Computed values

crystal; case; method; remark; binding-energy shift of the Ge 2p photoemission peak from its position in the defect-free material [eV]; ΔE_B(Ge 2p) due to final-state effects (vs. the pristine host) [eV]
quartz-type germanium dioxide; P–vacancy complex (P_Ge–Vac_O), charge -1, atom: Ge with 3 O at 1.77 to 1.79 Å and 1 Ge at 2.48 Å, 1.4 Å from the defect; r2SCAN ΔSCF; "such values missed their lab check; less sure, as charge may have moved towards the hole"; -0.78; -0.47